Simulation summary

Within PET-OMAD-S (machine-learned potential), the (100) surface of YSc2N3 in Pmmn (6.5 Å film) is found to have a surface formation energy of 2.39 J/m².

The (11-20) surface of Ga4BAs4Sb in R3m (7.9 Å film) was studied in PET-OMat-S (machine-learned potential), where its surface formation energy equals 0.33 J/m².

The (010) surface of Y<sub>2</sub>SSe<sub>2</sub> in Immm, no. 71 (8.4 Å film) was studied in GGA-PBEsol, where its surface formation energy equals 0.48 J/m².

The (010) surface of Ca<sub>3</sub>Zn<sub>2</sub>As<sub>4</sub> in C2/m, no. 12 (6.2 Å film) was studied in HSE (remark: doubtful: it includes the strain energy of another functional's geometry), where its surface formation energy equals 0.86 J/m².